First-principles data

Im-3m V(110) on Fd-3m Ca2Nb2O7(110) by r2SCAN+rVV10 with HSE06 band edges (remark: this method failed a lab check: a barrier's change between two metals on one substrate) → n-SBH 0.205 eV, p-SBH 2.72 eV
Cr₃C(010)/lanthanum oxyorthosilicate (010) by r2SCAN+rVV10 (remark: this method failed a lab check: work of separation) → interface separation energy 1.78 J m-2